Simulation summary

Formula, Symmetry, Theory, Nb magnetic moment [μB], Fe magnetic moment [μB]
Ni₈Fe₂Nb, #12, DFT-r2SCAN, -0.14, 3.12